## ordered Sr₀.₅Ca₀.₅Se (P4/mmm)
r2SCAN+rVV10 results
4p-projected electron count per Se site in the occupied bands: 5.5
VBM-referenced center of mass of the occupied Se 4p partial DOS: -1.35 eV

## Zr₂Ni₆Rh (C2/m)
r2SCAN results
4d-projected electron count per Zr site in the occupied bands: 3.1
occupied Zr 4d band center relative to the Fermi level: -2.69 eV
3d-projected electron count per Ni site in the occupied bands: 8.8
occupied Ni 3d band center relative to the Fermi level: -1.93 eV
4d-projected electron count per Rh site in the occupied bands: 8.4
occupied Rh 4d band center relative to the Fermi level: -3.33 eV

## LaSnF₇ (P2₁)
r2SCAN results
5d-projected electron count per La site in the occupied bands: 0.8
VBM-referenced center of mass of the occupied La 5d partial DOS: -1.99 eV
4f-projected electron count per La site in the occupied bands: 0.2
VBM-referenced center of mass of the occupied La 4f partial DOS: -1.24 eV
5s-projected electron count per Sn site in the occupied bands: 0.5
VBM-referenced center of mass of the occupied Sn 5s partial DOS: -5.42 eV

## Ba₂MoF₈ (C2/m)
r2SCAN+U results
5p-projected electron count per Ba site in the occupied bands: 5.9
VBM-referenced center of mass of the occupied Ba 5p partial DOS: -10.47 eV
4d-projected electron count per Mo site in the occupied bands: 3.4
VBM-referenced center of mass of the occupied Mo 4d partial DOS: -3.92 eV
2p-projected electron count per F site in the occupied bands: 5.7
VBM-referenced center of mass of the occupied F 2p partial DOS: -3.77 eV

## SrCaMgCl6 (P-31c)
r2SCAN+rVV10 results
3p-projected electron count per Cl site in the occupied bands: 5.8
VBM-referenced center of mass of the occupied Cl 3p partial DOS: -1.18 eV

## Ca₃Ce₂UN₆ (C2/m)
r2SCAN results
5f-projected electron count per U site in the occupied bands: 2.6
occupied U 5f band center relative to the Fermi level: -1.77 eV
2p-projected electron count per N site in the occupied bands: 4.1
occupied N 2p band center relative to the Fermi level: -2.86 eV

## Pr₉Sb₅O₅ (P4/n)
r2SCAN+rVV10 results
2p-projected electron count per O site in the occupied bands: 4.8
occupied O 2p band center relative to the Fermi level: -5.32 eV

## K₃InF₆ (Pn3̄)
r2SCAN results
3p-projected electron count per K site in the occupied bands: 6.0
VBM-referenced center of mass of the occupied K 3p partial DOS: -9.37 eV
5s-projected electron count per In site in the occupied bands: 0.4
VBM-referenced center of mass of the occupied In 5s partial DOS: -3.30 eV
5p-projected electron count per In site in the occupied bands: 0.5
VBM-referenced center of mass of the occupied In 5p partial DOS: -1.78 eV

## Co₂PdTe₃ (P2₁/m)
r2SCAN+rVV10 results
3d-projected electron count per Co site in the occupied bands: 7.8
occupied Co 3d band center relative to the Fermi level: -2.46 eV
4d-projected electron count per Pd site in the occupied bands: 9.3
occupied Pd 4d band center relative to the Fermi level: -3.44 eV
5s-projected electron count per Te site in the occupied bands: 1.9
occupied Te 5s band center relative to the Fermi level: -11.72 eV

## ScGaSn (Cmcm)
r2SCAN results
5s-projected electron count per Sn site in the occupied bands: 1.4
occupied Sn 5s band center relative to the Fermi level: -7.34 eV
5p-projected electron count per Sn site in the occupied bands: 2.8
occupied Sn 5p band center relative to the Fermi level: -2.86 eV

## Cs₂AmBr₆ (P3̄m1)
r2SCAN+rVV10 results
5p-projected electron count per Cs site in the occupied bands: 6.0
VBM-referenced center of mass of the occupied Cs 5p partial DOS: -6.94 eV
6d-projected electron count per Am site in the occupied bands: 2.2
5f-projected electron count per Am site in the occupied bands: 6.1
VBM-referenced center of mass of the occupied Am 5f partial DOS: -1.42 eV
4p-projected electron count per Br site in the occupied bands: 5.4

## Na2LiTlCl6 (R3)
r2SCAN+rVV10 results
6s-projected electron count per Tl site in the occupied bands: 1.0
VBM-referenced center of mass of the occupied Tl 6s partial DOS: -5.22 eV
6p-projected electron count per Tl site in the occupied bands: 1.3
3p-projected electron count per Cl site in the occupied bands: 5.6
VBM-referenced center of mass of the occupied Cl 3p partial DOS: -0.93 eV